Computed values

We ran PBEsol on the band of the O-H stretch of hydrogen-bonded OH bonded to Si (the 2nd highest in wavenumber of 3 such; one mode per cell) at the reacting site after the step O-SiMe3* + Sn(NMe2)4 → O-Sn(NMe2)3* + SiMe3(NMe2) (earlier: SiMe3(NMe2) binds at O-H and loses NMe2 as HNMe2) on α-cristobalite SiO2(101) with a single-silanol density of 4.9 nm⁻² (simulation cell of 1.6 nm²) (remark: not checked against measurements; the product may have lower forms; rough, from few k-points) and found that its infrared band strength per cell, summed over the two in-plane axes is 1600 km/mol.